Calculated properties

According to SevenNet-l3i5+D3(BJ) (machine-learned potential), In4Te2SeS (P3m1, No. 156) has a formation energy from the elements of -0.4 eV/atom.
At the SevenNet-l3i5 (machine-learned potential) level, CaBe2CS (P3m1) (+3.6% biaxial strain in the (0001) plane) shows a volume of 14 Å^3/atom.
According to DFT (PBE), a two-dimensional structure of Fe2SbPSe6 (remark: doubtful) has a work function Φ of 4.9 eV.
At the r2SCAN meta-GGA level, MoAl (Cmmm) (+3% uniaxial strain along [100]) shows a lattice parameter along the a axis of 3.378 angstrom, a b lattice parameter of 4.284 angstrom, a length of lattice vector c of 4.216 angstrom, a mass per unit volume of 6.691 g/cm³, a mean nearest-neighbour distance of 2.701 angstrom and a minimum first-shell coordination distance d_min of Al of 2.701 angstrom.
According to PET-MAD-S 1.6+D3(BJ) (machine-learned potential), SnSiSSe3 (P3m1, No. 156) has a volume of 23 Å^3/atom.
According to DFT (PBE), V6BiSb (P-6m2, No. 187) ((11-20) biaxial strain, ε = +1%) has a lattice parameter along the a axis of 5.694 angstrom, a length of lattice vector c of 4.650 angstrom, a mass per unit volume of 8.170 g/cm³, a mean nearest-neighbour distance of 2.543 angstrom, a minimum first-shell coordination distance d_min of Sb of 2.813 angstrom and a maximum distance from Sb to its first-shell neighbors of 2.970 angstrom.
At the DFT (PBEsol) level, a two-dimensional structure of vanadyl molybdate (ε_yy = +2%, other strain components zero, y in-plane and ⊥ shortest lattice vector) shows a mean nearest-neighbour distance of 1.715 angstrom, a vertical distance between the top and bottom atoms of 6.199 angstrom, a minimum first-shell coordination distance d_min of Mo of 1.775 angstrom and a maximum distance from Mo to its first-shell neighbors of 1.776 angstrom.
At the r2SCAN meta-GGA level, In2Al2SbPAs2 (P1, No. 1) (P1 atomic arrangement with 56% mixed pairs) shows a mass per unit volume of 4.632 g/cm³, a mean nearest-neighbour distance of 2.490 angstrom, a lattice parameter along the a axis of 7.265 angstrom, a b lattice parameter of 8.440 angstrom and a length of lattice vector c of 10.28 angstrom.